LAK with a full core hole on r2SCAN geometries gives an O atom (neighbours Ga at 1.84 Å (which has 4 O), Ga at 1.89 Å (4 O), Ga at 1.92 Å (4 O); 2.33 Å from the defect) at an O vacancy (charge +2; the missing O was bonded to 3 Ga; nearest metals Ga at 1.9 Å, Ga at 2.2 Å, Ga at 2.3 Å, Ga at 3.0 Å and Ga at 3.5 Å) in amorphous oxide of Ga and Zn in the atomic ratio 5:1 (remark: such values missed their lab check; a learned potential made the glass) an O K-edge absorption onset shift relative to the same atom without the defect of 0.85 eV and an O K-edge XAS centroid shift vs. the same atom in the defect-free structure of 0.29 eV.
LAK with a full core hole on r2SCAN geometries gives an O atom (neighbours Zn at 1.86 Å (which has 4 O), In at 2.03 Å (5 O), In at 2.12 Å (5 O); 2.11 Å from the defect) at an O vacancy (charge +2; the missing O was bonded to 3 In; nearest metals In at 2.1 Å, In at 2.1 Å, In at 2.7 Å, Zn at 3.0 Å and In at 3.8 Å) in amorphous oxide of In and Zn in the atomic ratio 5:1 (remark: such values missed their lab check; a learned potential made the glass) an O K-edge absorption onset shift relative to the same atom without the defect of -0.23 eV and an O K-edge XAS centroid shift vs. the same atom in the defect-free structure of -0.18 eV.
r2SCAN with a full core hole gives an O atom (neighbours Zn at 1.97 Å (which has 4 O), Zn at 2.01 Å (4 O), In at 2.15 Å (6 O), Zn at 2.20 Å (4 O); 3.18 Å from the defect) at an O vacancy (charge 0; the missing O was bonded to 2 In and 2 Zn; nearest metals In at 1.7 Å, Zn at 2.1 Å, Zn at 2.4 Å, In at 2.6 Å and Zn at 3.2 Å) in amorphous oxide of In and Zn in the atomic ratio 1:2 (remark: such values missed their lab check; a learned potential made the glass; it may ionize in a larger cell) an O K-edge absorption onset shift relative to the same atom without the defect of -0.04 eV and an O K-edge XAS centroid shift vs. the same atom in the defect-free structure of -0.03 eV.
r2SCAN with half a core hole gives an O atom (neighbours In at 2.12 Å (which has 5 O), In at 2.18 Å (5 O), In at 2.19 Å (5 O), In at 2.23 Å (6 O); 2.71 Å from the defect) at an O vacancy (charge +2; the missing O was bonded to 2 In, 1 Ga and 1 Zn; nearest metals In at 2.3 Å, In at 2.5 Å, Ga at 2.5 Å, Zn at 2.5 Å and In at 3.3 Å) in amorphous In-Ga-Zn oxide (In:Ga:Zn = 1:2:1) (remark: such values missed their lab check; a learned potential made the glass) an O K-edge absorption onset shift relative to the same atom without the defect of -0.52 eV and an O K-edge XAS centroid shift vs. the same atom in the defect-free structure of -0.17 eV.
r2SCAN with half a core hole predicts that an O atom (neighbours Zn at 1.90 Å (which has 4 O), Zn at 1.94 Å (3 O), Zn at 2.01 Å (4 O), Zn at 2.06 Å (3 O); 2.82 Å from the defect) at an O vacancy (charge 0; the missing O was bonded to 4 Zn; nearest metals Zn at 1.5 Å, Zn at 1.7 Å, Zn at 2.0 Å, Zn at 2.1 Å and Zn at 2.8 Å) in amorphous oxide of Ga and Zn in the atomic ratio 1:5 (remark: such values missed their lab check; a learned potential made the glass) has an O K-edge absorption onset shift relative to the same atom without the defect of -0.38 eV and an O K-edge XAS centroid shift vs. the same atom in the defect-free structure of -0.12 eV.
r2SCAN with half a core hole gives an O atom (of a hydroxyl; neighbours Zn at 2.14 Å (which has 5 O), In at 2.17 Å (6 O), In at 2.22 Å (6 O); H at 0.980 Å; 0.98 Å from the defect) at interstitial H (charge +1; as a hydroxyl; nearest metals In at 2.6 Å, In at 2.6 Å, Zn at 2.7 Å, Zn at 2.8 Å and Zn at 3.0 Å) in amorphous oxide of In and Zn in the atomic ratio 2:1 (remark: such values missed their lab check; a learned potential made the glass; includes a lasting rearrangement of the glass) an O K-edge absorption onset shift relative to the same atom without the defect of 2.04 eV and an O K-edge XAS centroid shift vs. the same atom in the defect-free structure of 1.33 eV.
r2SCAN with a full core hole predicts that an O atom (neighbours Ga at 1.86 Å (which has 4 O), Zn at 2.05 Å (5 O), Ga at 2.06 Å (3 O), In at 2.36 Å (5 O); 2.63 Å from the defect) at an O vacancy (charge 0; the missing O was bonded to 2 In, 1 Ga and 1 Zn; nearest metals Ga at 1.5 Å, Zn at 2.2 Å, In at 2.3 Å, In at 2.8 Å and Ga at 3.3 Å) in amorphous phase of InGaZnO₄ (270 K/ps quench) (remark: such values missed their lab check; a learned potential made the glass) has an O K-edge absorption onset shift relative to the same atom without the defect of -0.05 eV and an O K-edge XAS centroid shift vs. the same atom in the defect-free structure of -0.29 eV.
r2SCAN with a full core hole predicts that an O atom (of a hydroxyl; neighbours Ga at 1.92 Å (which has 4 O), In at 2.17 Å (6 O), In at 2.46 Å (6 O); H at 0.998 Å; 1.0 Å from the defect) at interstitial H (charge +1; as a hydroxyl; nearest metals Ga at 2.5 Å, In at 2.6 Å, Ga at 2.6 Å, In at 2.7 Å and In at 2.8 Å) in amorphous InGaZnO_x (In/Ga/Zn molar ratio 3/2/1) (remark: such values missed their lab check; a learned potential made the glass) has an O K-edge absorption onset shift relative to the same atom without the defect of 2.34 eV and an O K-edge XAS centroid shift vs. the same atom in the defect-free structure of 1.09 eV.
LAK with a full core hole on r2SCAN geometries gives an O atom (neighbours Ga at 1.90 Å (which has 4 O), Zn at 1.97 Å (4 O), Zn at 2.03 Å (3 O), In at 2.17 Å (5 O); 2.61 Å from the defect) at an O vacancy (charge 0; the missing O was bonded to 1 Ga and 3 Zn; nearest metals Ga at 1.6 Å, Zn at 1.7 Å, Zn at 1.8 Å, Zn at 2.7 Å and Zn at 3.0 Å) in amorphous InGaZnO_x (In/Ga/Zn molar ratio 1/3/6) (remark: such values missed their lab check; a learned potential made the glass) an O K-edge absorption onset shift relative to the same atom without the defect of -0.10 eV and an O K-edge XAS centroid shift vs. the same atom in the defect-free structure of -0.02 eV.
r2SCAN with half a core hole gives an O atom (neighbours Ga at 1.82 Å (which has 4 O), In at 2.11 Å (6 O), In at 2.14 Å (6 O); 3.88 Å from the defect) at an O vacancy (charge 0; the missing O was bonded to 1 In and 2 Ga; nearest metals Ga at 1.6 Å, Ga at 1.8 Å, In at 2.2 Å, Ga at 3.2 Å and Ga at 3.5 Å) in amorphous oxide of In and Ga in the atomic ratio 1:2 (remark: such values missed their lab check; a learned potential made the glass) an O K-edge absorption onset shift relative to the same atom without the defect of -0.43 eV and an O K-edge XAS centroid shift vs. the same atom in the defect-free structure of -0.13 eV.
r2SCAN with a full core hole predicts that an O atom (neighbours Zn at 2.02 Å (which has 4 O), In at 2.04 Å (4 O), Zn at 2.13 Å (4 O), In at 2.23 Å (6 O); 2.51 Å from the defect) at an O vacancy (charge +2; the missing O was bonded to 2 In and 2 Zn; nearest metals In at 2.1 Å, Zn at 2.2 Å, In at 2.6 Å, Zn at 2.8 Å and In at 3.4 Å) in amorphous In-Ga-Zn oxide (In:Ga:Zn = 5:1:3) (remark: such values missed their lab check; a learned potential made the glass) has an O K-edge absorption onset shift relative to the same atom without the defect of -0.89 eV and an O K-edge XAS centroid shift vs. the same atom in the defect-free structure of -0.31 eV.
LAK with a full core hole on r2SCAN geometries predicts that an O atom (neighbours Ga at 1.83 Å (which has 4 O), In at 2.12 Å (4 O), In at 2.13 Å (4 O); 2.69 Å from the defect) at an O vacancy (charge 0; the missing O was bonded to 3 In; nearest metals In at 1.4 Å, In at 2.1 Å, In at 2.2 Å, Ga at 3.1 Å and Zn at 3.3 Å) in amorphous In-Ga-Zn oxide (In:Ga:Zn = 2:3:1) (remark: such values missed their lab check; a learned potential made the glass) has an O K-edge absorption onset shift relative to the same atom without the defect of -0.79 eV and an O K-edge XAS centroid shift vs. the same atom in the defect-free structure of -0.21 eV.